HSE06+D3(BJ) run on PdHF6 (space group C2/m), neutral F vacancy (2-fold site), 32-atom cell, from the pure elements (remark: doubtful: it includes the strain energy of another functional's geometry) finished: defect formation enthalpy ΔHf = 1.4 eV
DFT-PBEsol run on orthorhombic LaCuO3 (space group Ama2), (0 1 0) face, t_film = 6.3 Å finished: E_vac − E_VBM = 4.7 eV
DFT-HSE06 run on monoclinic YMoN3 (space group P21/m) finished: calculated Eg^dir = 2.332 eV
DFT-r2SCAN run on tetragonal CoAu8 (space group I4/mmm), (1 0 0) face, t_film = 13.0 Å (remark: not the ground state; doubtful: the cells may be in different spin or electronic states, so their differences needn't come from the stated change) finished: density of states N(E) averaged over approximately EF ± 0.2 eV = 0.402 states/eV per atom, spin polarization near EF = -25.20 %, maximum local spin moment = 2.331 μB
DFT-PBEsol run on ScPtCu (space group I4mm), (110) surface, 9.5 Å film finished: E_surf = 1.3 J/m²
r2SCAN+SOC run on LaRhAl4Si2 (space group P4/mmm), neutral C interstitial, 32-atom cell, from the pure elements (remark: doubtful: it includes the strain energy of another functional's geometry) finished: defect formation enthalpy ΔHf = 2.0 eV
DFT-HSE06 run on tetragonal CaPt3Si (space group I4mm), (1 0 0) face, t_film = 6.0 Å finished: work function = 4.1 eV
G0W0+BSE run on trigonal RhTeBr (space group P3m1), nanosheet, 1 monolayer finished: EB of the lowest-lying direct exciton = 0.873 eV, spectral position of the lowest-energy bright exciton = 2.213 eV
PET-OMat-S (machine-learned potential) run on tetragonal Ir2PtNiAl4 (space group P4mm), neutral antisite Ni on the Ir sublattice (8-fold site), 32-atom simulation cell, with respect to the elemental phases finished: defect formation enthalpy ΔHf = 0.6 eV
r2SCAN+D3(BJ)-ATM run on orthorhombic Sc2ZrO (space group Cmmm), (1 0 0) face, t_film = 4.8 Å finished: work function = 3.5 eV
DFT-r2SCAN run on CaCu2O3 (space group Pmmn), La substituting for Ca, 1 in 8 finished: unit-cell edge length a = 4.091 Å, b-axis lattice constant = 10.22 Å, lattice parameter c = 3.543 Å, ⟨dNN⟩ (dopant site, 6-fold coordination) = 2.452 Å, volumetric strain based on volume per atom = 1.587 %
r2SCAN+rVV10 run on NbCr2Se2S4 (space group Cm) finished: mean separation ⟨d⟩ between selenium and its 3 closest neighbors = 2.519 Å, mean separation ⟨d⟩ between sulfur and its 3 closest neighbors = 2.411 Å
DFT-r2SCAN run on tetragonal Co2NiAg (space group I4/mmm), (1 0 0) face, t_film = 7.1 Å finished: total magnetic moment per atom = 1.2 Bohr magnetons per atom
PET-MAD-S 1.6 (machine-learned potential) run on monoclinic Pb3SnS4 (space group Pm), neutral vacancy on the S sublattice (site 4 of 4), 32-atom simulation cell, with respect to the elemental phases (remark: doubtful: it includes the strain energy of another functional's geometry) finished: defect formation enthalpy ΔHf = 2.5 eV
PBEsol+DMFT run on tetragonal Sc2MnGe2 (space group P4/mbm) (remark: not the ground state) finished: highest long-lived on-site d-electron moment in the paramagnetic (PM) phase = 3.201 μB, largest instantaneous d-shell magnetic moment = 3.421 μB
DFT-PBEsol run on triclinic MgBeSi2As3P (space group P1) finished: electron band mass = 0.43 m₀